Calculated properties

TiO2:Dy (rutile, 2 Dy_Ti + 1 V_O in 8 f.u.), lowest arrangement found, stress-free, space group Imm2, the ideal rutile cell's axes a ≤ b by LDA (remark: not checked against measurements; undoped rutile TiO2 comes out much too soft; includes local shifts around the defects) => average a-axis polar displacement of titanium atoms 0.076 Å, average Ti polar off-centering along b 0.076 Å, mean Ti polar displacement ⟨uc⟩ 0.000 Å, polarization P from ionic displacements and formal charges 9.4 μC/cm²
Zr-doped SrTiO3 perovskite (1 Zr replacing Ti per 4 f.u.), (111) film at 0% biaxial strain, space group P1, pseudocubic axes a ≤ b ≤ c by PBEsol (remark: not checked against measurements; for one orientation of the dopants; omits the quantum motion that keeps real SrTiO3 non-polar; includes local shifts around the defects) => average a-axis polar displacement of titanium atoms 0.056 Å, average Ti polar off-centering along b 0.054 Å, mean Ti polar displacement ⟨uc⟩ 0.091 Å
Ruddlesden-Popper form of Sr5Ti4O13, (001) film at +1% biaxial strain, space group Cmc21, the ideal Ruddlesden-Popper cell's axes a ≤ b by r²SCAN+rVV10 (remark: not checked against measurements; functionals disagree on how polar it is; its symmetry isn't settled) => average a-axis polar displacement of titanium atoms 0.050 Å, average Ti polar off-centering along b 0.050 Å, mean Ti polar displacement ⟨uc⟩ 0.000 Å
rutile cell of 8 TiO2 formula units with 1 Ti replaced with Al and 1 H inserted interstitially, lowest arrangement found, (101) film clamped to the lattice of MoO2, space group P1, the ideal rutile cell's axes by LDA (remark: not checked against measurements; for one orientation of the dopants; undoped rutile TiO2 comes out much too soft; includes local shifts around the defects) => average a-axis polar displacement of titanium atoms 0.001 Å, average Ti polar off-centering along b 0.106 Å, mean Ti polar displacement ⟨uc⟩ 0.052 Å
Zr-doped SrTiO3 perovskite (3 Zr replacing Ti per 8 f.u.), one quasi-random cell, stress-free, space group P1, pseudocubic axes a ≤ b ≤ c by PBEsol (remark: not checked against measurements; omits the quantum motion that keeps real SrTiO3 non-polar; includes local shifts around the defects) => average a-axis polar displacement of titanium atoms 0.092 Å, average Ti polar off-centering along b 0.092 Å, mean Ti polar displacement ⟨uc⟩ 0.053 Å
Y-substituted CaTiO3 perovskite (2 Y replacing Ca, 1 Ca vacancy, 8-f.u. cell), lowest arrangement found, stress-free, space group Pm, pseudocubic axes a ≤ b ≤ c by LDA (remark: not checked against measurements; the perovskite cell's tilts and polarity may come from its cation order; includes local shifts around the defects) => average a-axis polar displacement of titanium atoms 0.000 Å, average Ti polar off-centering along b 0.035 Å, mean Ti polar displacement ⟨uc⟩ 0.070 Å
anatase-type TiO2 doped with 1 Ti-site Be and 2 O-site F per 8 formula units, lowest arrangement found, stress-free, space group P1, the ideal anatase cell's axes a ≤ b by LDA (remark: not checked against measurements; includes local shifts around the defects) => average a-axis polar displacement of titanium atoms 0.010 Å, average Ti polar off-centering along b 0.007 Å, mean Ti polar displacement ⟨uc⟩ 0.069 Å
4-formula-unit SrTiO3 perovskite supercell with 1 La substituted for Sr and 1 Al for Ti, lowest arrangement found, (110) film at -2% biaxial strain, space group Pm, pseudocubic axes a ≤ b by r²SCAN+rVV10 (remark: not checked against measurements; for one orientation of the dopants; its symmetry isn't settled; omits the quantum motion that keeps real SrTiO3 non-polar; includes local shifts around the defects) => average a-axis polar displacement of titanium atoms 0.007 Å, average Ti polar off-centering along b 0.007 Å, mean Ti polar displacement ⟨uc⟩ 0.010 Å
rutile TiO2 with 2 Y for Ti and 1 O vacancy in 8 formula units, lowest arrangement found, (101) film clamped to the lattice of RuO2, space group P1, the ideal rutile cell's axes by LDA (remark: not checked against measurements; the rutile cell is partly reconstructed; undoped rutile TiO2 comes out much too soft; includes local shifts around the defects) => average a-axis polar displacement of titanium atoms 0.075 Å, average Ti polar off-centering along b 0.132 Å, mean Ti polar displacement ⟨uc⟩ 0.034 Å
perovskite-type SrTiO3, (111) film clamped to the lattice of SrMoO3, space group Cc, pseudocubic axes a ≤ b ≤ c by PBEsol (remark: not checked against measurements; functionals give different space groups; omits the quantum motion that keeps real SrTiO3 non-polar) => average a-axis polar displacement of titanium atoms 0.087 Å, average Ti polar off-centering along b 0.073 Å, mean Ti polar displacement ⟨uc⟩ 0.069 Å
(Al, Mo) co-doped rutile TiO2 with 2 Al and 1 Mo on Ti sites in 8 formula units, lowest arrangement found, stress-free, space group Imm2, the ideal rutile cell's axes a ≤ b by PBEsol (remark: not checked against measurements; undoped rutile TiO2 comes out much too soft; includes local shifts around the defects) => average a-axis polar displacement of titanium atoms 0.017 Å, average Ti polar off-centering along b 0.017 Å, mean Ti polar displacement ⟨uc⟩ 0.000 Å
Ruddlesden-Popper Sr2TiO4 with 1 Ca for Sr in 4 formula units, stress-free, space group Cm, the ideal Ruddlesden-Popper cell's axes a ≤ b by PBEsol (remark: not checked against measurements; includes local shifts around the defects) => average a-axis polar displacement of titanium atoms 0.000 Å, average Ti polar off-centering along b 0.028 Å, mean Ti polar displacement ⟨uc⟩ 0.005 Å
perovskite SrTiO3 with 1 In for Ti and 1 interstitial H in 8 formula units, lowest arrangement found, stress-free, space group P1, pseudocubic axes a ≤ b ≤ c by LDA (remark: not checked against measurements; omits the quantum motion that keeps real SrTiO3 non-polar; includes local shifts around the defects) => average a-axis polar displacement of titanium atoms 0.035 Å, average Ti polar off-centering along b 0.002 Å, mean Ti polar displacement ⟨uc⟩ 0.086 Å
BaTiO3 (perovskite, 8 f.u.) with Ga-for-Ti substitution (×2) and O vacancy (×1), lowest arrangement found, stress-free, space group P4mm, pseudocubic axes a ≤ b ≤ c by r²SCAN+rVV10 (remark: not checked against measurements; includes local shifts around the defects) => average a-axis polar displacement of titanium atoms 0.000 Å, average Ti polar off-centering along b 0.000 Å, mean Ti polar displacement ⟨uc⟩ 0.158 Å
perovskite-type SrTiO3/SrHfO3 superlattice with (001) interfaces, 1 and 1 cation planes in turn, stress-free, space group Pc, pseudocubic axes a ≤ b by LDA (remark: not checked against measurements; its symmetry isn't settled; omits the quantum motion that keeps real SrTiO3 non-polar) => average a-axis polar displacement of titanium atoms 0.085 Å, average Ti polar off-centering along b 0.085 Å, mean Ti polar displacement ⟨uc⟩ 0.008 Å
TiO2:Y (rutile, 2 Y_Ti + 1 V_O in 8 f.u.), lowest arrangement found, (110) film at -2% biaxial strain, space group P1, the ideal rutile cell's axes a ≤ b by LDA (remark: not checked against measurements; for one orientation of the dopants; undoped rutile TiO2 comes out much too soft; includes local shifts around the defects) => average a-axis polar displacement of titanium atoms 0.085 Å, average Ti polar off-centering along b 0.077 Å, mean Ti polar displacement ⟨uc⟩ 0.006 Å
Hf-doped SrTiO3 perovskite (1 Hf replacing Ti per 4 f.u.), (001) film at +3% biaxial strain, space group P2, pseudocubic axes a ≤ b by LDA (remark: not checked against measurements; for one orientation of the dopants; its symmetry isn't settled; omits the quantum motion that keeps real SrTiO3 non-polar; includes local shifts around the defects) => average a-axis polar displacement of titanium atoms 0.130 Å, average Ti polar off-centering along b 0.130 Å, mean Ti polar displacement ⟨uc⟩ 0.000 Å
Sn-doped BaTiO3 perovskite (1 Sn replacing Ti per 8 f.u.), stress-free, space group R3m, pseudocubic axes a ≤ b ≤ c by r²SCAN+rVV10 (remark: not checked against measurements; includes local shifts around the defects) => average a-axis polar displacement of titanium atoms 0.099 Å, average Ti polar off-centering along b 0.099 Å, mean Ti polar displacement ⟨uc⟩ 0.099 Å
8-formula-unit SrTiO3 perovskite supercell with 1 Ga substituted for Ti and 1 F for O, lowest arrangement found, stress-free, space group Pm, pseudocubic axes a ≤ b ≤ c by LDA (remark: not checked against measurements; omits the quantum motion that keeps real SrTiO3 non-polar; includes local shifts around the defects) => average a-axis polar displacement of titanium atoms 0.006 Å, average Ti polar off-centering along b 0.051 Å, mean Ti polar displacement ⟨uc⟩ 0.000 Å
(Be, Ta) co-doped rutile TiO2 with 1 Be and 2 Ta on Ti sites in 16 formula units, lowest arrangement found, stress-free, space group Cm, the ideal rutile cell's axes a ≤ b by r²SCAN+rVV10 (remark: not checked against measurements; the rutile cell is partly reconstructed; the rutile cell can't hold a distortion that may lower it; undoped rutile TiO2 comes out much too soft; includes local shifts around the defects) => average a-axis polar displacement of titanium atoms 0.018 Å, average Ti polar off-centering along b 0.006 Å, mean Ti polar displacement ⟨uc⟩ 0.000 Å
(Ba + F)-doped rutile TiO2 (16-f.u. cell, 1 Ti replaced with Ba, 2 O replaced with F), lowest arrangement found, stress-free, space group P1, the ideal rutile cell's axes a ≤ b by r²SCAN+rVV10 (remark: not checked against measurements; the rutile cell is partly reconstructed; the rutile cell can't hold a distortion that may lower it; undoped rutile TiO2 comes out much too soft; includes local shifts around the defects) => average a-axis polar displacement of titanium atoms 0.012 Å, average Ti polar off-centering along b 0.066 Å, mean Ti polar displacement ⟨uc⟩ 0.032 Å, polarization P from ionic displacements and formal charges 14.2 μC/cm²
rutile TiO2 with 1 La for Ti and 1 Ta for Ti in 16 formula units, lowest arrangement found, stress-free, space group P1, the ideal rutile cell's axes a ≤ b by LDA (remark: not checked against measurements; the rutile cell is partly reconstructed; the rutile cell can't hold a distortion that may lower it; undoped rutile TiO2 comes out much too soft; includes local shifts around the defects) => average a-axis polar displacement of titanium atoms 0.077 Å, average Ti polar off-centering along b 0.042 Å, mean Ti polar displacement ⟨uc⟩ 0.011 Å
anatase polymorph of TiO2 doped substitutionally with 1 Be (for Ti) and interstitially with 2 H per 8 formula units, lowest arrangement found, stress-free, space group P1, the ideal anatase cell's axes a ≤ b by LDA (remark: not checked against measurements; includes local shifts around the defects) => average a-axis polar displacement of titanium atoms 0.049 Å, average Ti polar off-centering along b 0.001 Å, mean Ti polar displacement ⟨uc⟩ 0.051 Å, polarization P from ionic displacements and formal charges 12.8 μC/cm²
SrTiO3 (perovskite, 4 f.u.) with Mg-for-Ti substitution (×1) and O vacancy (×1), lowest arrangement found, stress-free, space group Pm, pseudocubic axes a ≤ b ≤ c by PBEsol (remark: not checked against measurements; omits the quantum motion that keeps real SrTiO3 non-polar; includes local shifts around the defects) => average a-axis polar displacement of titanium atoms 0.015 Å, average Ti polar off-centering along b 0.000 Å, mean Ti polar displacement ⟨uc⟩ 0.084 Å